When monoclinic Sn2Pt2Ca in P2_1/m is calculated with r2SCAN, the formation enthalpy is -0.8 eV atom⁻¹.
When CrPt12Ga3 in P4/mmm is calculated with r2SCAN, the formation enthalpy is -0.4 eV atom⁻¹.
We ran r2SCAN on K2Be(SO4)2·2H2O in P21/c and found that its dE_g/dP is 135 meV/GPa, its calculated hydrostatic deformation potential of the gap (dE_g/dlnV) is -4.04 eV, its calculated direct band gap deformation potential ∂Eg,dir/∂ln V is -4.09 eV and its bulk modulus under hydrostatic loading is 29.9 GPa.
We ran r2SCAN on Ca2Pd3GaSi4 in P-4m2 and found that its Si 3p electron count per atom (filled states) is 3.1 and its occupied Si 3p band center relative to the Fermi level is -3.40 eV.